ZrNi3Zn9 (C2/m) was studied in r2SCAN meta-GGA, where its E_form equals -0.26 eV per atom.